DFT results

According to mBEEF, the (110) surface of MgZrPdCu [F-43m] (11.3 Å film) (remark: doubtful: it includes the strain energy of another functional's geometry) has an E_surf of 1.4 J m⁻².

At the r2SCAN level, Ba3Sr5Ca2Zn2 [Imm2] shows an average DOS within approximately ±0.4 eV of the Fermi level of 1.111 states/eV per atom, a Hill-averaged shear modulus GH of 8.34 GPa, a Young's modulus E in the Hill approximation of 20.93 GPa, a ΔE_mix vs. P4/mmm Ba₄CaZn and P4/mmm Sr₄CaZn of -3.682 meV/atom, a νH of 0.254 and a speed of sound (longitudinal, polycrystalline) of 2.841 km s⁻¹.

According to r2SCAN, the trigonal Sn₂Ir₂Mg(101̄0) surface [P3̄m1, #164] (11.6 Å film) has an E_vac − EF of 4.6 eV.

At the PBEsol level, a neutral Si vacancy (site 7 of 7) in Si11C [Pmm2] (48-atom cell) (remark: doubtful) shows a total magnetic moment per cell of 0.311 μ_B and a maximum spin magnetic moment on a single atom of 0.050 μ_B.

According to PBEsol, a neutral Cu vacancy in MgPd9Cu2 [P4/mmm] (48-atom cell) has an average DOS within approximately ±0.4 eV of the Fermi level of 0.913 states/eV per atom.

According to optB86b-vdW+SOC, Sn incorporated on the vanadium sublattice in tetragonal V₂ZnO₄ (1 in 8) has an average DOS within approximately ±0.4 eV of the Fermi level of 0.510 states/eV per atom, a total magnetic moment per cell of 1.673 μ_B, a maximum spin magnetic moment on a single atom of 1.902 μ_B and a largest orbital moment magnitude on any atom of 0.035 μ_B.

At the PBEsol level, the orthorhombic RuTa₅(010) surface [Cmmm, #65] (20.5 Å film) shows an E_vac − EF of 4.8 eV.

According to HSE06, the hexagonal PdSrTe(112̄0) surface [P6̄m2, #187] (6.9 Å film) has an ionization potential (IP) of 4.3 eV.

At the HSE06 level, monoclinic Hf₂InSc₂N₅ [C2/m, #12] shows an average DOS within approximately ±0.4 eV of the Fermi level of 0.189 states/eV per atom.

According to HSE06+D3(BJ), hexagonal ZnSnTe₂ [P6₃mc, #186] has a computed energy band gap of 0.6 eV.

At the PBEsol level, triclinic Pt₃Co₃ReMn₂V₃ [P1̄, #2] (remark: doubtful) shows a magnetic moment of 0.3 Bohr magnetons per atom.

According to r2SCAN+SOC, a neutral C interstitial in tetragonal W₃V₂Ta [P4/mmm, #123] (24-atom cell) has an average DOS within approximately ±0.4 eV of the Fermi level of 0.665 states/eV per atom.